crystal & system & method & remark & result \\
\hline
CH₃CH₂I on the hfac-covered Ru(0001) surface (1.3 hfac nm⁻²) & 1.59 nm² cell, hfac: hexafluoroacetylacetonate & r²SCAN+rVV10//rev-vdW-DF2 & the same calculation in rev-vdW-DF2 missed its lab check on clean surfaces & binding energy to the surface (negative if bound) -1.91 eV \\
CoCp(CO)2 adsorbed on GaN(0001), with NH2 on three in four of the top Ga atoms and NH3 on the rest & molecularly adsorbed at 0.95 per nm² & HSE06-D3//r²SCAN+rVV10 & not checked against measurements; the slab has an unscreened polarization field & ΔE_ads (negative means binding) -0.61 eV \\
SiH₄ on Si-terminated NiSi₂(111) with 1.7 preadsorbed PF₃ per nm² & 1.15 nm² surface supercell & optB88-vdW//rev-vdW-DF2 & the same calculation in rev-vdW-DF2 missed its lab check on clean surfaces & binding energy to the surface (negative if bound) -0.31 eV; ΔE_ads relative to the clean surface (positive = weaker adsorption) -0.05 eV \\
SiH₃(NiPr₂) adsorbed on bare rutile-phase TiO₂(110) & molecularly adsorbed at 0.87 per nm² & HSE06-D3//r²SCAN+rVV10 & not checked against measurements; depends on the slab's thickness; at best metastable, as a reacted form is lower in r2SCAN+rVV10 & ΔE_ads (negative means binding) -1.23 eV \\
HCHO_ad on N-term. ε-TaN(101̄1) & - & RPBE//rev-vdW-DF2 & the same calculation in rev-vdW-DF2 missed its lab check & binding energy to the surface (negative if bound) -2.40 eV; formation energy E_f with respect to gaseous CH₄, H₂O and H₂ -0.03 eV \\
Ni(iPr-dad)2 adsorbed on Ni/Si-terminated NiSi(111) precovered with 3.9 Cl per nm² & 1.54 nm² cell, iPr-dad: 1,4-diisopropyl-1,4-diazabutadiene & rev-vdW-DF2 & this method missed its lab check on clean surfaces; includes a transfer of charge that depends on the cell, and is probably overstated; the search may have missed a lower arrangement of the layer & binding energy to the surface (negative if bound) -1.39 eV \\
Si(100)-(2×1) with one Br on each dimer atom and adsorbed ZrCl₄ & molecularly adsorbed at 0.85 per nm² & ωB97M-V//r²SCAN+rVV10 & not checked against measurements & ΔE_ads (negative means binding) -0.43 eV \\
Mo(CO)₆ on clean β-Si₃N₄(0001) & molecularly adsorbed at 0.67 per nm² & ωB97M-V//r²SCAN+rVV10 & not checked against measurements; the surface is metastable, as it has a lower form; at best metastable, as a reacted form is lower in r2SCAN+rVV10 & ΔE_ads (negative means binding) -5.30 eV \\
Al(dmap)Cl2 adsorbed on Al/Cu-terminated η2-CuAl(001) (axes b < c < a) & dmap: 1-dimethylamino-2-propoxide & rev-vdW-DF2 & this method missed its lab check & binding energy to the surface (negative if bound) -2.01 eV; E_form (ref. Al(s), CH₄(g), H₂O(g), NH₃(g), HCl(g), H₂(g)) -1.51 eV \\
HNMe2 adsorbed on α-cristobalite SiO2(101) with 4.9 OCH3 per nm² & molecularly adsorbed at 0.61 per nm² & HSE06-D3//r²SCAN+rVV10 & not checked against measurements; distant slab atoms move, so it may depend on the cell's size & ΔE_ads (negative means binding) -0.38 eV \\
atomic N adsorbed on zinc-blende ZnS(110), with one H2S for each top Zn, a third of them split into SH and H & 0.82 adsorbates per nm² & RPBE-D3//r²SCAN+rVV10 & not checked against measurements; the surface is metastable, as it has a lower form; at best metastable, as a reacted form is lower in r2SCAN+rVV10 & ΔE_ads (negative means binding) -2.29 eV; E_ads (vs. ½ N₂) 2.76 eV \\
AcOH adsorbed on the bare IrO₂(110) surface & molecularly adsorbed at 0.83 per nm² & rev-vdW-DF2 & the same calculation in r2SCAN+rVV10 missed its lab check; the thin slab distorts; at best metastable, as a reacted form is lower in r2SCAN+rVV10 & ΔE_ads (negative means binding) -1.84 eV \\